Q: What does r²SCAN+rVV10 give for the reaction Cr(CO)6 → Cr(CO)5* + CO (neutral ligand's displacement) on α-cristobalite SiO2(101) with 4.9 single silanols per nm² (1.63 nm² cell)?
A: The d(Cr–O) at the TS (bond formed) is 2.95 Å, the TS bond length of the Cr–C bond that is cleaved is 3.01 Å and the lower bound on ν‡ (imaginary mode, absolute value) is 97 cm^-1.